{"compound": "GeS2", "space_group": "Ibam", "system": "(100) surface", "method": "r2SCAN", "surface energy [J/m2]": 0.04}
{"compound": "Ca2MnNbO6", "space_group": "P1", "method": "r2SCAN", "remark": "not an altermagnet", "spin polarisation of a current along its best direction [%]": 0.00, "largest altermagnetic splitting [eV]": 0.00, "mean altermagnetic splitting [eV]": 0.000}
{"compound": "orthorhombic Cr₄CH₂", "space_group": "Pbam, #55", "system": "(010) slab", "method": "r2SCAN", "surface energy [J/m2]": 1.65}
{"compound": "orthorhombic Al₂MnBeO₆", "space_group": "Pnma, #62", "method": "HSE06", "net magnetic moment [μB/atom]": 0.00}
{"compound": "Sc5Pt2Bi", "space_group": "C2/c", "method": "r2SCAN", "density [g/cm³]": 7.97, "energy above competing phases [meV/atom]": 38, "cohesive energy [eV/atom]": 5.18, "states at Fermi level [per eV per atom]": 0.74}
{"compound": "orthorhombic Cu₂TaSrAs₃", "space_group": "Pnma, #62", "method": "r2SCAN", "formation energy [eV/atom]": -0.60}
{"compound": "trigonal Ti₂Mg₂Se₅", "space_group": "P-3, #147", "method": "r2SCAN+rVV10", "density [g/cm³]": 4.81, "energy above competing phases [meV/atom]": 65, "cohesive energy [eV/atom]": 4.35, "states at Fermi level [per eV per atom]": 0.09}
{"compound": "monoclinic GaAuSe₂", "space_group": "C2, #5", "system": "(001) slab", "method": "r2SCAN", "surface energy [J/m2]": 0.16}
{"compound": "rhombohedral cesium cyanide", "space_group": "R3m, #160", "system": "(11-20) slab", "method": "r2SCAN", "surface energy [J/m2]": 0.14}
{"compound": "orthorhombic Rh₅SrGe₃", "space_group": "Pnma, #62", "system": "NM calculation", "method": "r2SCAN", "formation energy [eV/atom]": -0.66}
{"compound": "CaZnHf2N4", "space_group": "P3m1", "method": "r2SCAN", "volume [Å³/atom]": 12.5}
{"compound": "tetragonal TiRhCuAgO₄", "space_group": "P4/nmm, #129", "method": "r2SCAN+U", "density [g/cm³]": 5.41, "energy above competing phases [meV/atom]": 356, "states at Fermi level [per eV per atom]": 0.28}
{"compound": "Li4Co3CrO8", "space_group": "R-3m", "method": "r2SCAN+U", "calculated band gap [eV]": 2.43}
{"compound": "NiTiGe half-Heusler", "system": "(111) slab, NM calculation", "method": "r2SCAN", "surface energy [J/m2]": 2.10}
{"compound": "orthorhombic Fe₄Lu₂GeSiC₂", "space_group": "Amm2, #38", "method": "r2SCAN", "largest atomic moment [μB]": 1.96, "magnetisation [T]": 0.00, "size of the spin polarisation at Fermi level [%]": 0.00, "lead of parallel spins over the best other order [meV per magnetic atom]": -137}
{"compound": "orthorhombic Cu₂NaO₂", "space_group": "Pnma, #62", "method": "r2SCAN+U", "calculated least direct gap [eV]": 1.72}